DFT results

Within LDA on r2SCAN+rVV10 geometries, an unsupported (011) nanosheet comprising 8 cationic layers of orthorhombic Pca21-ZrO2 (polar axis c, with 1 × (O replaced by N on the positive face and O replaced by F on the negative face) per 38 Å² cell) (remark: not checked against measurements) is found to have a vacuum level difference between the polar faces (positive minus negative) of -0.21 eV.
Within HSE06 on r2SCAN+rVV10 geometries, an unsupported (101) nanosheet comprising 7 cationic layers of orthorhombic Pca21-Hf0.5Zr0.5O2 (polar axis c, Hf and Zr in alternate planes, bare) (remark: not checked against measurements; it may have no barrier to the lower form; only metastable) is found to have a vacuum level difference between the polar faces (positive minus negative) of -2.03 eV.
an unsupported (111) nanosheet comprising 5 cationic layers of orthorhombic Pca21-HfO2 (polar axis c, with 1 × (O replaced by 2 Cl) on each face per 45 Å² cell) was studied in r2SCAN on r2SCAN+rVV10 geometries (remark: not checked against measurements; it may have no barrier to the lower form; only metastable), where its vacuum level difference between the polar faces (positive minus negative) equals -2.05 eV.